Simulation summary

CH2OH* fragmentation step giving CH2* + OH* on an Ir(111) slab / RPBE//rev-vdW-DF2 (remark: not checked against measurements) / ΔE_rxn (species adsorbed separately): 0.18 eV
surface reaction CCHCH2CC* + O* ⟶ CCHCHCC* + OH* on the Ru(0001) slab / r²SCAN+rVV10//rev-vdW-DF2 (remark: not checked against measurements) / ΔE_rxn (species adsorbed separately): 0.52 eV